First-principles data

We ran optB88-vdW//rev-vdW-DF2 on the reaction Ru(cymene)(chd)* → Ru(cyclo[C(CH(CH3)2)CHCHC(CH2)CHCH])(chd)* + H* on Ru(0001) precovered with 0.6 cymene per nm² (1.59 nm² cell, chd: 1,3-cyclohexadiene, cymene: p-cymene) (remark: the same calculation in rev-vdW-DF2 missed its lab check on clean surfaces' barriers) and found that its reaction barrier measured from the adsorbed reactant is 0.49 eV and its ΔΔE_TS (covered − clean, each vs. gas phase) is 0.31 eV. When *CH2C → *CHC + *H over Mo(111) is calculated with RPBE//rev-vdW-DF2, the reaction barrier measured from the adsorbed reactant is 0.51 eV.